First-principles data

Q: What does DD-PBE0 on HSE06 geometries give for the (Sn_Si + C_i) complex in diamond cubic elemental silicon (charge +1, spin 1/2, about Cs symmetry, nucleus: C with 3 Si at 1.78 to 1.83 Å, part of the defect and with the most spin) (remark: sensitive to the k-mesh)?
A: The net spin on the atom (in its Voronoi cell) is 0.451 electrons.